NaBaGaS3 (Pnma); r2SCAN; energy above the convex hull 0.0 meV per atom; atomisation energy per atom 4.07 eV per atom; ρ 3.58 g/cm^3